Computed values

We ran harmonic transition-state theory on RPBE//rev-vdW-DF2 on the reaction RuH2(PF3)4* → RuH2(PF3)3* + PF3* on Ru(0001) precovered with 5.7 CO per nm² (1.59 nm² cell) (remark: it may split as it lands; further bonds break past the saddle; the reactant is unbound in this method, so this means little) and found that its log10 k$_{fwd}$ (s⁻¹) at 200 °C is 13.0, its log10 k$_{fwd}$ (s⁻¹) at 300 °C is 12.9 and its log10 k$_{fwd}$ (s⁻¹) at 400 °C is 12.9.